First-principles data

LaNNiP(001) [P4/nmm, No. 129], top layer N, then La by r2SCAN meta-GGA => tensile surface stress averaged over directions 2.7 N/m
LaMg2(0001) [P6_3/mmc, No. 194], top layer half a plane of Mg, then La by r2SCAN meta-GGA => tensile surface stress averaged over directions 0.3 N/m